DFT results

| Compound | Symmetry | Case | Functional | Surface formation energy [J m-2] |
|---|---|---|---|---|
| W4Ag(010) surface | #69 | 8.9 Å thick | EAM (force field) | 2.13 |
| PdMg3(111) surface | #221 | 7.2 Å thick | EAM (force field) | 0.57 |